luzonite Ga3AlAs4 [P-43m], Mn in an interstitial position (Mn_i), atomically ordered alloy by hybrid DFT (HSE06) (remark: a lower state may be missing; a further charge may be stable; this method missed its lab check) → most positive thermodynamically stable charge state 2 e, minimum stable charge q_min 0.00 e
orthorhombic Sb2S3, substitutional Sn on the Sb site (Sn_Sb), Wyckoff position 4c, coordinated by 5 S at an average distance of 2.70 Å by DD-RSH-CAM (remark: this method missed its lab check) → most positive thermodynamically stable charge state 1 e, minimum stable charge q_min -1 e
rhombohedral Sb2Te3 [R-3m], substitutional Pd on the Sb site (Pd_Sb) by DD-RSH-CAM (remark: a further charge may be stable; this method missed its lab check) → most positive thermodynamically stable charge state 0.00 e
InSb-I, substitutional Sr on the In site (Sr_In) by DD-RSH-CAM (remark: this method missed its lab check) → most positive thermodynamically stable charge state 0.00 e, minimum stable charge q_min -1 e